Within BLYP, Ti3Ag (space group Pm-3m) is found to have a DOS within ~0.2 eV of E_F of 1.895 states/eV per atom and an average Fermi velocity of 1.658 10⁵ m/s.

PtPdGe2 (space group Pmn21) (+0.75% biaxial strain in the (001) plane) was studied in DFT-PBEsol, where its DOS within ~0.2 eV of E_F equals 0.255 states/eV per atom, its ΔE vs. the undeformed cell equals 1.194 meV atom⁻¹ and its mean in-plane stress σ_∥ (positive = tensile) equals 1.578 GPa.

Within DFT-PBEsol, In3P2Sb (space group I4/mmm) is found to have a DOS within ~0.2 eV of E_F of 0.508 states/eV per atom.

Rh8Cu (space group I4/mmm) was studied in MS2, where its DOS within ~0.2 eV of E_F equals 1.574 states/eV per atom.

Within DFT-PBEsol, cubic lanthanum titanium trioxide (space group Pm-3m) is found to have a DOS within ~0.2 eV of E_F of 0.389 states/eV per atom.

Within vdW-DF3-opt2, Zn3Al4Ga (space group R-3m) (+3.6% shear strain between [1-100] and [11-20]) is found to have a DOS within ~0.2 eV of E_F of 0.342 states/eV per atom.

Within DFT-HSE06, BaYMn4P4 (space group P4/mmm) (at 6 GPa) is found to have a DOS within ~0.2 eV of E_F of 0.307 states/eV per atom, a near-E_F spin polarization of -28.52 % and a largest on-site spin moment of 3.913 μB.

Ag7Ge (space group Fm-3m) (+1% biaxial strain in the (001) plane, other dimensions held) was studied in SOGGA, where its DOS within ~0.2 eV of E_F equals 0.273 states/eV per atom, its ΔE vs. the undeformed cell equals 2.319 meV atom⁻¹ and its mean in-plane stress σ_∥ (positive = tensile) equals 2.342 GPa.

Within DFT-r2SCAN, Hf8Pt (space group I4/mmm) is found to have a DOS within ~0.2 eV of E_F of 1.301 states/eV per atom.

Zr2V3Mo2 (space group R-3m) was studied in DFT-HSE06 (remark: doubtful: this method may have relaxed the cell to another structure than the given one), where its DOS within ~0.2 eV of E_F equals 0.961 states/eV per atom.

Within DFT-HSE06, Pt7Al (space group Fm-3m) (on the lattice of Hg7Al) is found to have a DOS within ~0.2 eV of E_F of 1.500 states/eV per atom.

MgAg2Sn (space group P4/mmm) was studied in rMGGAC, where its DOS within ~0.2 eV of E_F equals 0.303 states/eV per atom.